Calculated properties

| crystal | symmetry | case | functional | remark | result | observed |
|---|---|---|---|---|---|---|
| rhombohedral Bi | R-3m | (10-11) surface, 7.5 Å film | DFT (PBE) | - | mean distance to the nearest neighbour 3.127 Å; distance between the film's outermost nuclei 5.530 Å; shortest distance between two atoms 3.127 Å | - |
| hexagonal gallium(II) sulfide | - | isolated sheet, 4-layer | r2SCAN+D3(BJ) | - | ionization energy 6.02 eV | GaS (P63/mmc): ionisation energy 6.5 eV |
| (100) Cr$_3$GeN surface | P$\bar{4}$2$_1$m | 10.6 Å thick layer | DFT (PBE) | doubtful | work function 3.76 eV | - |
| Cu$_4$SO$_3$ | - | isolated sheet | DFT (PBEsol) | - | work function 5.08 eV | - |